Simulation summary

With r²SCAN+rVV10, we obtain for a tetragonal ZrH₂(101)/cubic TiC(100) junction an ideal work of separation of 2.86 J/m², a smallest cross-interface atomic separation of 1.99 Å and a Φ(ZrH₂) − Φ(TiC) of -0.993 eV.